Calculated properties

Calculations on Sn₄Si₃GeO₁₆ in Immm with RPBE (remark: doubtful: it includes the strain energy of another functional's geometry) yield an energy of mixing from SnGeO4 and SnSiO4 in the Cmmm structure of 3.049 meV/atom.